DFT results

crystal, symmetry, case, theory, result
Al6Ge5, R-3c, (01-12) surface, r²SCAN, surface energy per unit area 0.7 J/m²
Rh2As, Pnma, -, PBEsol, rigidity modulus 50 GPa; Young's modulus (Y) 140 GPa